C8H15FN6O4S (space group P-1); r2SCAN+rVV10 shifted to the HSE06 gap; index of refraction at 589 nm along a principal axis tilted 42° from b: 1.48; n (λ = 589 nm, E at 33° to c): 1.75; principal refractive index at 589 nm (34° from a): 1.85